{"compound": "Ca2Au2InGa3", "space_group": "Cm", "method": "DFT (r2SCAN)", "Vzz(In) [×10²¹ V/m²]": -6.00, "EFG asymmetry parameter η at the In site": 0.27, "In NQCC (absolute value) [MHz]": 112, "highest nuclear quadrupole resonance frequency of indium [MHz]": 18.5}
{"compound": "Cu(OH)Cl", "space_group": "P21/c", "method": "r2SCAN+U+rVV10", "⟨q_Bader⟩(Cu) [e]": 1.19, "⟨q_Bader⟩(O) [e]": -1.17, "⟨q_Bader⟩(H) [e]": 0.61, "⟨q_Bader⟩(Cl) [e]": -0.63}